Crystal & Space group & Theory & Remark & Result \\
\hline
CsPbIBr$_2$ (cesium lead iodide dibromide) & Cmc2$_1$ & rSCAN & - & m$_h$* (harmonic average over directions) 0.820 m_0 \\
K$_4$AgAu$_3$C$_8$ & Fmmm & r²SCAN & doubtful & m$_h$* (harmonic average over directions) 0.671 m_0 \\
MgPb$_4$Se$_5$ & C2/m & rev-vdW-DF2 & - & m$_h$* (harmonic average over directions) 0.176 m_0 \\
Bi$_2$Sb$_4$Se$_9$ & P$\bar{1}$ & r²SCAN+D3(BJ) & - & m$_h$* (harmonic average over directions) 0.224 m_0; ΔH$_{mix}$ relative to Bi$_2$Se$_3$ (R$\bar{3}$m) and Sb$_2$Se$_3$ (R$\bar{3}$m) -1.678 meV/atom \\